First-principles data

- Sr4Bi6O19 (I23), conduction electrons: r2SCAN with spin–orbit coupling (remark: The undoped crystal's own electrons and holes change the coefficient by 10 μV/K or more up to 10¹⁹ per cm³ at 900 K, and the second set's often at heavier doping and lower temperature too. Those values hang on the gap, and on giving electrons and holes the same relaxation time. r2SCAN usually makes a gap too narrow. HSE06 gives these bands a gap of 1.57 eV) Seebeck coefficient at 600 K and a carrier concentration of 1e+18 cm⁻³ -456 uV/K, Seebeck coefficient at 600 K and a carrier concentration of 1e+19 cm⁻³ -268 uV/K, Seebeck coefficient at 600 K and a carrier concentration of 1e+20 cm⁻³ -104 uV/K